Calculated properties

- thermal ALD of CoSi₂ on Co/Si-terminated CoSi₂(110) using Co(acac)3 followed by Si₂H₆, doses: 10 Pa for 2 s then 100 Pa for 10 s, with 5 s purges, acac: acetylacetonate: a mean-field microkinetic model on RPBE//rev-vdW-DF2 (worse than guessing on published processes) (remark: this model missed its lab check; the model has no sink for the precursor's carbon, so any that stays limits growth; no growth of CoSi2; that may be false, as this functional puts deposition too far uphill; not yet steady) net growth per cycle (GPC) of Co at 100 °C 0.00 atoms/nm², net growth per cycle (GPC) of Si at 100 °C 0.0083 atoms/nm²
- thermal ALD of Co on Co(0001) from CoCp2, then NH3, doses: 10 Pa for 2 s then 100 Pa for 10 s, with 5 s purges: a mean-field microkinetic model on rev-vdW-DF2 (worse than guessing on published processes) (remark: this model missed its lab check; the model has no sink for the precursor's carbon, so any that stays limits growth; saturation is unsure, as dense layers rebuild the surface; no growth of Co, with solid C favoured; that may be false, as this functional puts deposition too far uphill) net growth per cycle (GPC) of Co at 100 °C 0.00 atoms/nm², net growth per cycle (GPC) of Co at 200 °C 0.00 atoms/nm², net growth per cycle (GPC) of Co at 300 °C 0.078 atoms/nm²
- thermal ALD of CoAl on Al/Co-terminated CoAl(110) from Co(Me-amd)2, then Al(CH3)3, then H2, doses: 10 Pa for 2 s then 100 Pa for 10 s then 100 Pa for 10 s, with 5 s purges, Me-amd: N,N'-dimethylacetamidinate: a mean-field microkinetic model on rev-vdW-DF2 (worse than guessing on published processes) (remark: this model missed its lab check; the model has no sink for the precursor's carbon, so any that stays limits growth; no growth of CoAl, with solid Al4C3 favoured; that may be false, as this functional puts deposition too far uphill; a gap in growth may be false, as a full layer can jam in the model) net growth per cycle (GPC) of Co at 200 °C 0.016 atoms/nm²
- Co(iPr-amd)2/SiH₃Cl thermal ALD of CoSi on Co/Si-terminated CoSi(100), doses: 10 Pa for 2 s then 100 Pa for 10 s, with 5 s purges, iPr-amd: N,N'-diisopropylacetamidinate: a mean-field microkinetic model on RPBE//rev-vdW-DF2 (worse than guessing on published processes) (remark: this model missed its lab check; growth from the precursor alone may be false; the precursor already loosens a ligand as it lands; the model has no sink for the precursor's carbon, so any that stays limits growth; some by-products' volatility is assumed; the precursor may be bound too weakly, as this method favours another spin; no growth of CoSi; that may be false, as this functional puts deposition too far uphill) net growth per cycle (GPC) of Co at 400 °C 0.00 atoms/nm², net growth per cycle (GPC) of Si at 400 °C 0.00 atoms/nm²